DFT results

a-In–Ga–Zn–O with cation ratio In:Ga:Zn = 1:3:2, Ga atom (bonded to 4 O; 3.56 Å from the defect) (the higher in coupling of 2 such) at an O vacancy holding one H (charge -1; as H on metal; the missing O was bonded to 3 Ga; nearest metals Ga at 1.6 Å, Ga at 1.8 Å, Ga at 2.1 Å, Ga at 3.4 Å and Ga at 3.6 Å); HSE06 on r²SCAN geometries (remark: such values missed their lab check; a learned potential made the glass; metals trap two of the electrons, and in HSE06 such forms are almost never as stable as charge +1); ⁷¹Ga quadrupole coupling constant (C_Q): 16.0 MHz
C54 TiSi2(001) under a thin melt-quenched TiN layer, layer of 45 atoms per nm², mean of 2 samples, 157 Å² surface cell, with a the shortest axis and c the longest; r²SCAN + Boltzmann transport (remark: this method missed its lab check on pure metals; a learned potential made the layer; the bare face reconstructs in this cell; so thin a layer can crystallize, which makes the result depend on the cell); fraction of drift momentum lost in surface scattering, 1 - p (0 if specular): 0.734; surface-scattering contribution to the resistivity–thickness product per surface, thick-film limit, averaged over current directions: 12.05 μΩ cm nm; one surface's contribution to (ρ − ρ0)d in a thick film with current along [100]: 13.18 μΩ cm nm; one surface's contribution to (ρ − ρ0)d in a thick film with current along [010]: 10.91 μΩ cm nm
gas-phase release of a singly charged hydrogen cation from HNiPr2⁺ to form (CH3)2CHNHCH(CH2)CH3, parent molecule: diisopropylamine; ωB97M-V//ωB97X-D3(BJ) (remark: not checked against measurements); energy change on dissociation at 0 K: 10.03 eV
quartz (SiO2) (P3221), Ga substituting for Si (Ga(Si)), charge +1, spin 1, about C1 symmetry, nucleus: Si with 4 O at 1.58 to 1.69 Å, 1.69 Å from the atom with the most spin, the lower in isotropic coupling's size of 2 such; DD-PBE0 on HSE06 geometries (remark: HSE06, which gave the structure, may spread the hole too far); local spin population from Voronoi analysis: -0.014 electrons